Simulation summary

one-shot HSE06 on r2SCAN+rVV10 orbitals and geometries predicts that an m-Hf0.5Zr0.5O2 (110) slab in vacuum (P21/c, 8 cation layers) (Hf and Zr in alternate planes, with 1 × (O replaced by 2 Cl) on each face per 38 Å² cell) (remark: not checked against measurements; the k-mesh can miss a band edge) has an electron affinity from the bulk band edge for the surface with the higher vacuum level of 4.13 eV and an E_vac − E_CBM(bulk) at the face with the lower vacuum level of 3.98 eV.